| Compound | System | Method | Remark | Result |
|---|---|---|---|---|
| amorphous SiO2 surface at a coverage of 4.1 OH per nm² | N atom (in C3H10N, which has no bond to the surface; bonded to H and 3 C; donating an H bond to O) of reacted NMe3 (turned into C3H10N (with H from the slab, with no bond to the surface)), surface coverage 0.69 nm⁻² | r²SCAN on r²SCAN+rVV10 geometries | one small patch, and a learned potential made the glass; the surface is metastable, as it has a lower form; other products may be lower | Bader charge of N (ground state) -1.18 e; Bader charge of N (with the core hole, counting its charge) -1.18 e; adsorbate's gain of Bader electrons with the core hole (which overstates the charge transfer) 0.12 |
| a-InGaZnO4 at a low density of 5.53 g/cm³ | O atom (neighbours Ga at 1.89 Å (which has 4 O), Zn at 2.07 Å (5 O), In at 2.18 Å (5 O), In at 2.34 Å (6 O); H at 2.25 Å; 2.25 Å from the defect) at interstitial H (charge 0; as H on metal; nearest metals Zn at 1.8 Å, In at 2.4 Å, Zn at 2.5 Å, In at 2.9 Å and Ga at 3.2 Å) | r2SCAN | a learned potential made the glass; this form is never the stable one in HSE06 | isotropic ¹⁷O hyperfine coupling -49.9 MHz; principal ¹⁷O hyperfine value (smallest in size) -36.8 MHz; principal ¹⁷O hyperfine value (middle in size) -37.0 MHz; principal ¹⁷O hyperfine value (largest in size) -75.8 MHz |
| clean Ru(0001) | O atom (bonded to C, and to 2 Ru of the surface) of intact adsorbed benzaldehyde, surface coverage 0.99 nm⁻² | r²SCAN+rVV10 | - | bond length O-C 1.36 Å; shortest bond length O-Ru (to the surface) 2.19 Å; longest bond length O-Ru (to the surface) 2.40 Å; height above the adsorbate-free surface's top heavy atom 1.9 Å |
| NH2/NH-terminated β-Si3N4(0001) (6.0 and 6.0 nm⁻², respectively) | etch step (*N)SiF3 + HCOOH(g) → *NH + SiF3(OCHO)(g) (HCOOH breaking the last Si-N back bond; once the site has reacted with 2 HF), 1.50 nm² surface cell | transition-state theory on RPBE//r²SCAN+rVV10 | r2SCAN+rVV10 missed its lab check on barriers | log10 of the rate of crossing the barrier in s⁻¹ (from the gas at 1 Torr, per free site, 25 °C) -15.2; log10 of the rate of crossing the barrier in s⁻¹ (from the gas at 1 Torr, per free site, 250 °C) -8.7; log10 of the rate of crossing the barrier in s⁻¹ (from the gas at 1 Torr, per free site, 600 °C) -5.1; log10 of the rate constant of crossing the barrier in s⁻¹ (from the adsorbed state, 25 °C) -6.5; log10 of the rate constant of crossing the barrier in s⁻¹ (from the adsorbed state, 250 °C) 1.0 |
| vacuum-separated HfO2 (101) slab containing 3 cation planes and constructed from the non-centrosymmetric orthorhombic structure (space group Pca2_1) | polar axis along c, clean surfaces, labeled by the as-cut polarization | one-shot HSE06 on r²SCAN+rVV10 orbitals and geometries | not checked against measurements; the film left that phase as it relaxed, and what it became depends on the search; the k-mesh can miss a band edge | ionisation energy (polarization's positive face) 7.89 eV; ionisation energy (polarization's negative face) 7.89 eV; electron affinity (polarization's positive face) 2.80 eV; electron affinity (polarization's negative face) 2.80 eV; computed band gap (counting any surface states) 5.09 eV |
| clean Mo(110) | reaction Mo(PhEt)2 → C16H19Mo* + H* (by C-H scission; Mo(PhEt)2 = bis(ethylbenzene)molybdenum) at a full inhibitor layer of butanal (bound by butanal → C4H7O* + ½ H2; 5.9 per nm²), less one molecule per cell,, 1.54 nm² supercell | r²SCAN+rVV10 | - | Bader charge of the reacting C atom at the transition state -0.22 e; Bader charge of the reacting H atom at the transition state -0.28 e |
| Y-doped layered hexagonal Al0.67Sc0.33N (4.17% of cation sites, layers held flat) | cell and ions relaxed to zero stress, single Al30Sc16Y2N48 SQS cell | PBEsol | not checked against measurements | lattice constant a 3.460 Å; lattice constant c 4.320 Å |
| elemental silicon (Si) | substitutional Ti impurity, charge -1, spin 1/2, about D2d symmetry, nucleus: Si with 4 Si at 2.35 to 2.36 Å, 7.71 Å from the atom with the most spin, mean of 4 alike | DD-PBE0 on HSE06 geometries | sensitive to the k-mesh; the isotropic part lacks core polarization | isotropic ²⁹Si hyperfine coupling a 0.77 MHz; axial ²⁹Si hyperfine coupling b (A∥ = a + 2b) 0.10 MHz |
| hydroxylated α-Al2O3(0001) surface with 15.3 bridging OH groups per nm² | band of the bend of OH bonded to two Al (the 4th highest in wavenumber of 4 such; one mode per cell) at the reacting site after the step O-H* + MoOCl4 → O-MoOCl3* + HCl, cell area 1.4 nm² | PBEsol | not checked against measurements; the product may have lower forms; less sure, as it couples to atoms that were held | infrared intensity (per cell, field normal to the surface) 9.1 km/mol |
| the gas-phase abstraction AlH(CH3)2 + Cl → AlH(CH2)(CH3) + HCl | - | CCSD(T)//ωB97X-D3(BJ) | the same calculation in ωB97M-V missed its lab check on activation energies; the saddle lies below the separated products | activation enthalpy at 298 K (from separated reactants, doublet path) -34.5 kJ/mol |